| formula | space group | system | theory | remark | result |
|---|---|---|---|---|---|
| Ga4C3 (gallium carbide) | #166 | (0001)-plane biaxial strain: +1.6% | PET-OMat-S (machine-learned potential) | without LO-TO splitting | highest optical phonon frequency at Γ 630 cm⁻¹ |
| TeSe3O | #1 | - | r²SCAN+D3(BJ)-ATM | - | electron effective mass m* 1.12 m_e |
| WV2N (tungsten vanadium nitride) | #12 | - | DFT-r2SCAN | - | EPC constant λ 0.708; average distance an electron travels between collisions at 300 K 3.409 nm |
| SrMg2N2 (strontium magnesium nitride) | #164 | - | PET-OMAD-S+D3(BJ) (machine-learned potential) | - | average lattice thermal conductivity at 300 K 12.80 W/(m·K); lattice thermal conductivity perpendicular to the c axis at 300 K 14.51 W/(m·K); c-axis κ_lat at 300 K 9.393 W/(m·K); isotopically pure lattice thermal conductivity κ_pure at 300 K, averaged over x, y and z 13.05 W/(m·K) |